{"formula": "Bi8O8Te3Se", "sg": "C2/m", "xc": "PBEsol", "mean Se–neighbor distance (20 nearest neighbors) [Å]": 3.610, "mean Te–neighbor distance (20 nearest neighbors) [Å]": 3.617}
{"formula": "Al4In7GaN12", "sg": "P3m1", "case": "neutral Al vacancy (site 1 of 2), 24-atom cell", "xc": "PBEsol", "average displacement of first-nearest-neighbor atoms away from the defect site [Å]": 0.344, "maximum host-atom displacement Δr_max [Å]": 0.371}